Computed values

amorphous oxide with a metal composition of In:Ga:Zn = 10:1:1, In atom (with a share of the trapped electrons; neighbours O at 2.19, 2.19, 2.20 and 2.24 Å; nearest metal In at 3.01 Å; 2.76 Å from the defect) at interstitial H (charge -1; as a hydroxyl; nearest metals Ga at 2.7 Å, Zn at 2.7 Å, In at 2.8 Å, In at 3.0 Å and In at 3.2 Å) by r²SCAN ΔSCF (remark: not checked against measurements; a learned potential made the glass; it may ionize in a larger cell; metals trap two of the electrons, and in HSE06 such forms are almost never as stable as charge +1; includes a lasting rearrangement of the glass; without the cell's charged background, about 0.2 eV higher per unit of positive charge) -> XPS chemical shift ΔEb of the In 3d level relative to its mean in the defect-free film -0.29 eV
amorphous oxide with a metal composition of In:Ga:Zn = 3:1:1, In atom (with a share of the trapped electrons; neighbours O at 2.13, 2.13, 2.28 and 2.31 Å; nearest metal In at 2.91 Å; 1.91 Å from the defect) at an O vacancy with one H 3.4 Å away (charge -1; as H on metal; the missing O was bonded to 2 In, 1 Ga and 1 Zn; the metals nearest to the vacant site are In at 1.9 Å, In at 1.9 Å, In at 2.5 Å, Zn at 2.5 Å and Ga at 3.3 Å) by HSE06 ΔSCF on r²SCAN geometries (remark: not checked against measurements; a learned potential made the glass; metals trap two of the electrons, and in HSE06 such forms are almost never as stable as charge +1; without the cell's charged background, about 0.2 eV higher per unit of positive charge) -> XPS chemical shift ΔEb of the In 3d level relative to its mean in the defect-free film -0.26 eV